Computed values

Task: estimate the G0W0 from HSE06 with spin-orbit coupling result for Ga4SnSb2Te in I-42m.
Answer: E_inv (G0W0, negative for inverted bands) 0.69 eV, classification margin from one-shot GW 0.69 eV and lasting inversion energy E_inv at the G_0W_0 level 0.69 eV

Q: What does G0W0 from HSE06 with spin-orbit coupling give for As₂TeSe₂ in P2₁/c?
A: The E_inv (G0W0, negative for inverted bands) is 2.14 eV, the classification margin from one-shot GW is 2.14 eV and the lasting inversion energy E_inv at the G_0W_0 level is 2.14 eV.

Q: What does G0W0 from HSE06 with spin-orbit coupling give for BaIn₂BiSb in P2/m?
A: The E_inv (G0W0, negative for inverted bands) is 0.44 eV, the classification margin from one-shot GW is 0.44 eV and the lasting inversion energy E_inv at the G_0W_0 level is 0.44 eV.

Task: estimate the G0W0 from HSE06 with spin-orbit coupling result for LiCdBi in F4̄3m.
Answer: E_inv (G0W0, negative for inverted bands) -1.05 eV, classification margin from one-shot GW 1.05 eV and lasting inversion energy E_inv at the G_0W_0 level 0.00 eV

Q: What does G0W0 from HSE06 with spin-orbit coupling give for HgIn₂Te₂ in P3̄m1?
A: The E_inv (G0W0, negative for inverted bands) is 1.29 eV, the classification margin from one-shot GW is 1.29 eV and the lasting inversion energy E_inv at the G_0W_0 level is 1.29 eV.

Task: estimate the G0W0 from HSE06 with spin-orbit coupling result for AgPSe in Pnma.
Answer: E_inv (G0W0, negative for inverted bands) 0.28 eV and classification margin from one-shot GW 0.28 eV

Q: What does G0W0 from HSE06 with spin-orbit coupling give for GeSb₄Te₄ in P3̄m1?
A: The E_inv (G0W0, negative for inverted bands) is -0.55 eV, the classification margin from one-shot GW is 0.43 eV and the lasting inversion energy E_inv at the G_0W_0 level is -0.43 eV.

Task: estimate the G0W0 from HSE06 with spin-orbit coupling result for InSn3Sb in R3m.
Answer: E_inv (G0W0, negative for inverted bands) -0.10 eV, classification margin from one-shot GW 0.10 eV and lasting inversion energy E_inv at the G_0W_0 level 0.00 eV

Q: What does G0W0 from HSE06 with spin-orbit coupling give for CaPb3Se4 in Pm-3m?
A: The E_inv (G0W0, negative for inverted bands) is 0.42 eV, the classification margin from one-shot GW is 0.42 eV and the lasting inversion energy E_inv at the G_0W_0 level is 0.42 eV.

Q: What does G0W0 from HSE06 with spin-orbit coupling give for Sb₂Te₂S in Pnma?
A: The E_inv (G0W0, negative for inverted bands) is 1.20 eV and the classification margin from one-shot GW is 1.20 eV.

Q: What does G0W0 from HSE06 with spin-orbit coupling give for CaSn₃Te₄ in Pm3̄m?
A: The E_inv (G0W0, negative for inverted bands) is 0.24 eV and the classification margin from one-shot GW is 0.24 eV.

Task: estimate the G0W0 from HSE06 with spin-orbit coupling result for InSbS in R-3m.
Answer: E_inv (G0W0, negative for inverted bands) 0.35 eV and classification margin from one-shot GW 0.35 eV